crystal; symmetry; case; functional; result
Be2Sn2AsP3; C2; Ge on P's site; the study of a defect (r²SCAN, against HSE06's band edges); "defect formation energy for a midgap Fermi level, minimized over the allowed atomic chemical potentials 1.10 eV; mid-gap defect formation energy minimised over sites and allowed chemical potentials 1.10 eV"
alacranite (As8S9); #13; chlorine interstitial (Cl_i); the study of a defect (r²SCAN+rVV10, against HSE06's band edges); "defect formation energy for a midgap Fermi level, minimized over the allowed atomic chemical potentials 0.84 eV; interstitial E_f at E_F = E_g/2 (elemental chemical potential) -0.36 eV"
tetragonal As4Cd2GeSn; #82; sulfur interstitial (S_i); the study of a defect (r²SCAN+rVV10, against HSE06's band edges); "defect formation energy for a midgap Fermi level, minimized over the allowed atomic chemical potentials 2.14 eV; interstitial E_f at E_F = E_g/2 (elemental chemical potential) 0.92 eV"
In4SbAs3; P-43m; interstitial N; the study of a defect (r²SCAN+rVV10, against HSE06's band edges); "defect formation energy for a midgap Fermi level, minimized over the allowed atomic chemical potentials 3.40 eV; interstitial E_f at E_F = E_g/2 (elemental chemical potential) 2.37 eV"
monoclinic AsCd2Ge2P3; #5; indium atom occupying a germanium lattice site (In_Ge); the study of a defect (r²SCAN, against HSE06's band edges); "defect formation energy for a midgap Fermi level, minimized over the allowed atomic chemical potentials 0.50 eV; mid-gap defect formation energy minimised over sites and allowed chemical potentials 0.50 eV"
orthorhombic tin oxide (SnO); #31; sodium atom occupying a tin lattice site (Na_Sn); the study of a defect (r²SCAN+rVV10, against HSE06's band edges); defect formation energy for a midgap Fermi level, minimized over the allowed atomic chemical potentials 0.89 eV
rhombohedral zinc beryllium sulfide (ZnBeS2); #160; silicon atom occupying a sulfur lattice site (Si_S); the study of a defect (r²SCAN, against HSE06's band edges); "defect formation energy for a midgap Fermi level, minimized over the allowed atomic chemical potentials 3.26 eV; mid-gap defect formation energy minimised over sites and allowed chemical potentials 3.26 eV"
tetragonal silver cadmium aluminum telluride (AgCd2AlTe4); #121; cadmium self-interstitial (Cd_i); the study of a defect (r²SCAN+rVV10, against HSE06's band edges); "defect formation energy for a midgap Fermi level, minimized over the allowed atomic chemical potentials 2.24 eV; interstitial E_f at E_F = E_g/2 (elemental chemical potential) 1.54 eV"